With HISS, we obtain for YNiCu [P-6m2] (remark: without LO-TO splitting) a top zone-centre optical mode of 229 cm-1.
With r2SCAN meta-GGA, we obtain for AsTaO₄ [Cmc2₁] (remark: without LO-TO splitting) a top zone-centre optical mode of 924 cm-1.